Re₃P₄ [P1̄], neutral P vacancy (V(P)) (next to 5 Re), 35-atom supercell, Re-rich conditions / r²SCAN+SOC (remark: doubtful: it includes the strain energy of another functional's geometry) / E_f: 2.21 eV
Mg₃Y₂Au₄ [P3̄m1], (101̄0) surface plane, 8.2 Å slab / r2SCAN meta-GGA (remark: doubtful: the cells may differ in a second way, such as a distortion that only some of them made, so their differences needn't come from the stated change) / mean nearest-neighbor separation: 2.793 angstrom / geometric slab thickness excluding atomic radii: 6.172 angstrom / shortest interatomic distance: 2.721 angstrom